First-principles data

Q: What does DFT (PBEsol) give for TaSbS2 (P-6m2)?
A: The density of states within about 0.2 eV of the Fermi level is 0.297 states/eV per atom.